- orthorhombic indium chromium fluoride (InCrF$_5$) (Immm): r²SCAN+U nearest neighbours (Cr–F) 1.93 Å, nearest neighbours (In–F) 2.01 Å
- rhombohedral intermetallic Pd$_2$AgAu (R3m): r2SCAN plasma frequency 5.47 eV, rms Fermi velocity 5.26 ×10⁵ m/s, resistivity times mean free path 9.84 ×10⁻¹⁶ Ω m², lowest plasma frequency 4.62 eV, highest plasma frequency 5.85 eV, resistivity times mean free path along best axis 8.01 ×10⁻¹⁶ Ω m²
- monoclinic strontium calcium neptunium oxide (Sr$_2$CaNpO$_6$) (P2$_1$/c): r2SCAN net magnetic moment 0.10 μB/atom
- tetragonal barium palladium tin silicide (BaPdSnSi$_2$) (I4mm): r2SCAN mean Bader charge (Ba) 1.24 e, mean Bader charge (Pd) -0.89 e, mean Bader charge (Sn) -0.15 e, mean Bader charge (Si) -0.10 e